Simulation summary

VP2 (space group P6/mmm)
functional: GGA-PBEsol
remark: doubtful: the cell is unstable against strain in DFT
elastic constant C11: 136.6 GPa
elastic constant C12: 154.1 GPa
elastic constant C13: 107.9 GPa
elastic constant C33: 256.8 GPa
elastic constant C44: -99.09 GPa

fcc Cu
functional: GFN1-xTB (tight binding)
bulk modulus: 72 GPa
observed: bulk modulus 140 GPa (293 K, soft)